Calculated properties

| Crystal | Space group | System | Method | Remark | Result |
|---|---|---|---|---|---|
| UIr2 | Fd-3m | Y substituting for U, 1 in 8 | r2SCAN | doubtful: it includes the strain energy of another functional's geometry | energy of substitution -0.38 eV |
| CaCu2Si | R-3m, #166 | - | PBEsol | - | V/N 17.6 Å^3/atom |
| Rb2PuO2Br4 | C2/m | - | HSE06 | - | largest local magnetic moment (spin contribution) 2.330 μ_B |
| Rh6CoPt2 | C2/m | (100) surface, 21.6 Å film | r2SCAN | - | D(E) averaged from about 0.2 eV below to about 0.2 eV above E_F 1.264 states/eV per atom; spin polarization near the Fermi level 1.97 %; largest local magnetic moment (spin contribution) 2.349 μ_B |